Simulation summary

Within hybrid DFT (HSE06), a pentamagnesium digallide(001) slab [C2/c, monoclinic] (film thickness 4.5 Å) (remark: doubtful: it includes the strain energy of another functional's geometry) is found to have a surface energy per unit area of 0.7 J/m^2.
a TaNiCu(11$\bar{2}$0) slab [P$\bar{6}$m2, hexagonal] (film thickness 10.3 Å) was studied in rMS-RPBEl (remark: doubtful: it includes the strain energy of another functional's geometry), where its surface energy per unit area equals 2.5 J/m^2.
Within MACE-MPA-0 (machine-learned potential), a Sc$_2$S$_2$Se(100) slab [Immm, orthorhombic] (film thickness 3.7 Å) is found to have a surface energy per unit area of 0.6 J/m^2.
a Hf$_2$Mo$_3$Si$_4$(010) slab [P2$_1$/c, monoclinic] (film thickness 6.7 Å) was studied in r2SCAN+SOC (remark: doubtful: it includes the strain energy of another functional's geometry), where its surface energy per unit area equals 2.4 J/m^2.
The (11-20) surface of MoAs [P-6m2] (10.0 Å film) was studied in DFT (PBEsol), where its surface energy per unit area equals 2.1 J/m^2.
Within PET-OMat-S (machine-learned potential), the (101) surface of Fe2PtPdNi2 [P4/mmm] (10.2 Å film) is found to have a surface energy per unit area of 2.0 J/m^2.
Within DFT (PBEsol), the (001) surface of ZnMoO4 [P2/c] (7.3 Å film) is found to have a surface energy per unit area of 1.0 J/m^2.
The (010) surface of YAsSe [Pnma] (7.7 Å film) was studied in DFT (r2SCAN), where its surface energy per unit area equals 0.9 J/m^2.